Computed values

Crystal & Space group & System & Functional & Remark & Formation enthalpy [eV] \\
\hline
ordered Cd$_{0.5}$Zn$_{0.5}$SiO$_3$ & R3 & neutral antisite Cd on the Zn sublattice ($\mathrm{Cd_{Zn}}$), 40-site supercell, all Δμ = 0 relative to the elemental phases & r2SCAN meta-GGA & doubtful: it includes the strain energy of another functional's geometry & 0.79 \\
indium monotelluride & I4/mcm & neutral In vacancy ($\mathrm{V_{In}}$) (4-fold site), supercell size: 32 atoms, chemical potential limit: In-rich & PET-OMat-S (machine-learned potential) & - & 2.12 \\
fcc iridium & Fm-3m & neutral C interstitial ($\mathrm{C_{i}}$), 27-site supercell, all Δμ = 0 relative to the elemental phases & DFT (PBEsol) & doubtful: it includes the strain energy of another functional's geometry & 2.07 \\
CuAl$_7$ & C2/m & neutral Al vacancy ($\mathrm{V_{Al}}$) (site 4 of 4), supercell size: 32 atoms, chemical potential limit: Al-rich & optB88-vdW & doubtful: it includes the strain energy of another functional's geometry & 0.28 \\
ordered Rb$_{1.5}$K$_{0.5}$HF & I4/mmm & neutral Rb vacancy ($\mathrm{V_{Rb}}$) (next to 4 F and 2 H), 32-site supercell, all Δμ = 0 relative to the elemental phases & revPBE+D3(BJ) & doubtful: it includes the strain energy of another functional's geometry & 3.78 \\
phenacite-type germanium nitride & - & neutral Cu interstitial ($\mathrm{Cu_{i}}$), supercell size: 28 atoms, chemical potential limit: N-rich & MACE-MPA-0+D3(BJ) (machine-learned potential) & - & 2.03 \\
Si3Ge3N8 & R3 & neutral N vacancy (next to 3 Ge), 28-atom cell, from the pure elements & r2SCAN meta-GGA & doubtful: it includes the strain energy of another functional's geometry & 2.99 \\
ordered Mg$_{0.5}$Cd$_{0.25}$Zn$_{0.25}$O & Cm & neutral antisite Cd on the Zn sublattice ($\mathrm{Cd_{Zn}}$) (site 2 of 2), 32-site supercell, all Δμ = 0 relative to the elemental phases & r2SCAN meta-GGA & - & 0.82 \\
CuBiSCl$_2$ & Cmcm & neutral antisite Bi on the S sublattice ($\mathrm{Bi_{S}}$), 30-site supercell, all Δμ = 0 relative to the elemental phases & r2SCAN+rVV10 & doubtful: it includes the strain energy of another functional's geometry & 2.43 \\
Sb2S3 & C2/m & neutral S-on-Sb antisite (3-fold site), 30-atom cell, Sb-rich & SevenNet-0 (machine-learned potential) & doubtful: it includes the strain energy of another functional's geometry & 1.70 \\
Cd$_6$Se$_5$Te & P1 & neutral Se vacancy ($\mathrm{V_{Se}}$) (site 5 of 5), 24-site supercell, all Δμ = 0 relative to the elemental phases & MACE-MPA-0 (machine-learned potential) & - & 2.71 \\
HfZr$_3$Ti$_2$N$_6$ & P-3m1 & neutral Ti vacancy ($\mathrm{V_{Ti}}$), 48-site supercell, all Δμ = 0 relative to the elemental phases & DFT (PBEsol) & - & 3.87 \\
MnCoNi$_6$ & P4/mmm & neutral antisite Ni on the Mn sublattice ($\mathrm{Ni_{Mn}}$), 32-site supercell, all Δμ = 0 relative to the elemental phases & DFT (PBE) & - & 0.50 \\
zincblende gallium nitride & - & neutral N vacancy ($\mathrm{V_{N}}$), supercell size: 32 atoms, chemical potential limit: Ga-rich & RPBE+D3 & doubtful: it includes the strain energy of another functional's geometry & 2.72 \\
ThPt$_2$ & Fd-3m & neutral Th vacancy ($\mathrm{V_{Th}}$), supercell size: 24 atoms, chemical potential limit: Pt-rich & r2SCAN+SOC & doubtful: it includes the strain energy of another functional's geometry & -3.32 \\
InGa$_5$N$_6$ & P3m1 & neutral Ga vacancy ($\mathrm{V_{Ga}}$) (site 2 of 5), 36-site supercell, all Δμ = 0 relative to the elemental phases & SevenNet-l3i5 (machine-learned potential) & - & 6.85 \\